α-cristobalite SiO2(101) with 4.9 single silanols per nm², reaction O-B(OMe)2* + H2O → O-B(OH)(OMe)* + MeOH (co-reactant's ligand exchange; following O-H* + B(OMe)3 → O-B(OMe)2* + MeOH; the grafted B is bonded to one O of the surface), 1.63 nm² cell by rev-vdW-DF2//r²SCAN+rVV10 (remark: not checked against measurements) -> adsorption energy before reaction (negative if bound) -0.70 eV, reaction energy (from the separated reactants to the separated products) 0.36 eV, reaction energy (from the separated reactants to the separated products, at the best site found) 0.07 eV, reaction energy (from the separated reactants to the adsorbed products, before desorption) -0.40 eV, desorption energy of the gaseous product 0.76 eV